Within r2SCAN, barium strontium zirconium oxide (BaSrZr₂O₆) [#160] (P = 15 GPa) is found to have a volume of 13 Å³ per atom.
the Rh-Cu-Al compound RhCuAl₂ [#123] was studied in HSEsol, where its volume equals 13 Å³ per atom.
C₄H₈N₂O₂Te [#2] was studied in rVV10, where its volume equals 10 Å³ per atom.
Within GAM, Au5Li4 [I4/mmm] is found to have a volume of 18 Å³ per atom.
the Au-Ag-Cd compound Au₄Ag₂Cd₃ [#12] was studied in PBEsol, where its volume equals 18 Å³ per atom.
Within PBEsol, Rh5Sn3 [Cmmm] (-1.2% biaxial strain in the (001) plane) is found to have a volume of 16 Å³ per atom.
Within r²SCAN+D3(BJ), CaSbTe3 [R-3] is found to have a volume of 36 Å³ per atom.
Within MS1, Al₃InP₂As₂ [#35] is found to have a volume of 23 Å³ per atom.
Ba2PdHg3Ga4 [P-4m2] was studied in HSE12s, where its volume equals 25 Å³ per atom.
the Cu-Al compound Cu₃Al [#194] was studied in PBEsol, where its volume equals 12 Å³ per atom.
indium gallium aluminum antimonide (InGa₄AlSb₆) [#25] was studied in PET-MAD-S 1.6 (machine-learned potential), where its volume equals 30 Å³ per atom.
Within CHGNet 0.3.0 (machine-learned potential), rubidium beryllium arsenide (RbBe₄As₃) [#123] is found to have a volume of 18 Å³ per atom.
Within PBEsol, ordered AuMg₀.₅Zn₀.₅ [#123] is found to have a volume of 16 Å³ per atom.
Mg3Cd2Zn3O8 [Cm] (at 12 GPa) was studied in PET-OMat-S (machine-learned potential), where its volume equals 12 Å³ per atom.
ZrTiO4 [Pmmm] (+2.4% uniaxial strain along [010]) was studied in PBEsol, where its volume equals 12 Å³ per atom.
the V-Fe-Co-Ag compound VFeCoAg [#47] was studied in PBEsol (remark: doubtful), where its volume equals 12 Å³ per atom.